At the DFT (PBEsol) level, CN (space group #58) shows a lowest Γ-point phonon frequency excluding acoustic modes (imaginary reported as negative) of 288.6 cm-1, an orientation-averaged phonon thermal conductivity at 300 K of 481.4 W m⁻¹ K⁻¹ and a mean κ_lat of the monoisotopic crystal at T = 300 K of 491.6 W m⁻¹ K⁻¹. According to DFT (r2SCAN), ZrPbAg2S2Se2 (space group #5) has a lowest Γ-point phonon frequency excluding acoustic modes (imaginary reported as negative) of 23.20 cm-1. According to hybrid DFT (HSE06), Sn3GeO8 (space group P-4m2) (at 2.5 GPa) has a lowest Γ-point phonon frequency excluding acoustic modes (imaginary reported as negative) of 55.23 cm-1. At the DFT (r2SCAN) level, orthorhombic AgCNS shows a lowest Γ-point phonon frequency excluding acoustic modes (imaginary reported as negative) of 12.94 cm-1, a one-third of the trace of the high-frequency dielectric tensor of 3.677 and a directionally averaged long-wavelength refractive index of 1.918. At the PET-OMAD-S (machine-learned potential) level, AlRuNb (space group #187) shows a lowest Γ-point phonon frequency excluding acoustic modes (imaginary reported as negative) of -143.5 cm-1. According to DFT (PBEsol), ZnHgSSe (space group #160) (-0.5% (0001) biaxial strain) has a lowest Γ-point phonon frequency excluding acoustic modes (imaginary reported as negative) of 21.41 cm-1. At the HISS level, CdFr2H4 (space group #139) (+3.6% shear deformation between [001] and [110]) shows a lowest Γ-point phonon frequency excluding acoustic modes (imaginary reported as negative) of -205.2 cm-1. According to MACE-MPA-0 (machine-learned potential), Ga3Al3Ni4Ta2 (space group #139) (in the unit cell of V2Ni4Al3Ga3) has a lowest Γ-point phonon frequency excluding acoustic modes (imaginary reported as negative) of 93.66 cm-1. According to PET-OMat-S (machine-learned potential), ZnAuTi (space group #99) has a lowest Γ-point phonon frequency excluding acoustic modes (imaginary reported as negative) of 59.29 cm-1. According to DFT (PBEsol), Ni2LaSi2 (space group #139) has a lowest Γ-point phonon frequency excluding acoustic modes (imaginary reported as negative) of 91.71 cm-1. According to DFT (r2SCAN), In3Al2As5 (space group I-4m2) has a lowest Γ-point phonon frequency excluding acoustic modes (imaginary reported as negative) of 47.65 cm-1, an orientation-averaged phonon thermal conductivity at 300 K of 15.83 W m⁻¹ K⁻¹, a lattice thermal conductivity κ⊥ (normal to c) at 300 K of 18.67 W m⁻¹ K⁻¹ and a mean κ_lat of the monoisotopic crystal at T = 300 K of 15.85 W m⁻¹ K⁻¹. At the DFT (PBEsol) level, PtCoW (space group #44) shows a lowest Γ-point phonon frequency excluding acoustic modes (imaginary reported as negative) of 123.5 cm-1. According to DFT (PBEsol), Sn7Se2Te5 (space group #12) (+4.5% shear deformation between [100] and [010]) has a lowest Γ-point phonon frequency excluding acoustic modes (imaginary reported as negative) of -36.11 cm-1. At the DFT (r2SCAN) level, Al2CuCo3 (space group #99) (+1.5% (001) biaxial strain) shows a lowest Γ-point phonon frequency excluding acoustic modes (imaginary reported as negative) of 139.3 cm-1. According to PET-OMAD-S (machine-learned potential), GaIn3Zn2O8 (space group #166) has a lowest Γ-point phonon frequency excluding acoustic modes (imaginary reported as negative) of 77.20 cm-1, an orientation-averaged phonon thermal conductivity at 300 K of 12.53 W m⁻¹ K⁻¹, a lattice thermal conductivity κ⊥ (normal to c) at 300 K of 11.94 W m⁻¹ K⁻¹, a κL along the c axis at 300 K of 13.70 W m⁻¹ K⁻¹ and a mean κ_lat of the monoisotopic crystal at T = 300 K of 12.65 W m⁻¹ K⁻¹. According to DFT (r2SCAN), LaSeF (space group #166) has a lowest Γ-point phonon frequency excluding acoustic modes (imaginary reported as negative) of 26.45 cm-1, an orientation-averaged phonon thermal conductivity at 300 K of 3.428 W m⁻¹ K⁻¹, a lattice thermal conductivity κ⊥ (normal to c) at 300 K of 3.715 W m⁻¹ K⁻¹, a κL along the c axis at 300 K of 2.855 W m⁻¹ K⁻¹ and a mean κ_lat of the monoisotopic crystal at T = 300 K of 3.451 W m⁻¹ K⁻¹. According to SevenNet-0 (machine-learned potential), WLuN3 (space group #161) has a lowest Γ-point phonon frequency excluding acoustic modes (imaginary reported as negative) of 81.88 cm-1. At the DFT-LDA level, Ga3InP2As2 (space group #156) (at 2 GPa) shows a lowest Γ-point phonon frequency excluding acoustic modes (imaginary reported as negative) of 44.46 cm-1. At the r²SCAN+D3(BJ) level, BiCdSbF8 (space group #8) (in the unit cell of MgBiSbF8) shows a lowest Γ-point phonon frequency excluding acoustic modes (imaginary reported as negative) of 39.76 cm-1. According to PET-OMat-S (machine-learned potential), CoGe2 (space group #64) (under biaxial strain of +1.5% in the (001) plane, other dimensions fixed) has a lowest Γ-point phonon frequency excluding acoustic modes (imaginary reported as negative) of 99.59 cm-1. At the DFT (r2SCAN) level, In2Al3P2Sb3 (space group R3m) (at 1 GPa) shows a lowest Γ-point phonon frequency excluding acoustic modes (imaginary reported as negative) of 30.58 cm-1. At the DFT-LDA level, ZrHfGe2 (space group #123) shows a lowest Γ-point phonon frequency excluding acoustic modes (imaginary reported as negative) of 85.97 cm-1. According to DFT (PBEsol), Zn2Cd3S4Se (space group #160) (uniaxially strained by -1.5% along [11-20]) has a lowest Γ-point phonon frequency excluding acoustic modes (imaginary reported as negative) of 25.93 cm-1. At the DFT (PBEsol) level, rhombohedral alite (Ca3SiO5) (uniaxially strained by -0.5% along [0001]) shows a lowest Γ-point phonon frequency excluding acoustic modes (imaginary reported as negative) of 69.54 cm-1, a one-third of the trace of the high-frequency dielectric tensor of 3.281, a directionally averaged long-wavelength refractive index of 1.811 and a birefringence Δn (ne − no) of 0.002. Experiment gives unstrained Ca3SiO5 (hatrurite, R3m) a refractive index of 1.718 (at 589 nm, along c) and a size of the birefringence of 0.006 (at 589 nm, approximate value, natural mineral).